Compound  Space group  Method  Average volume per atom [Å^3/atom]
Gd4S3Br6  C2/c  PBE+U  27.3
tetragonal HgCuAs  No. 129  PBEsol  17.8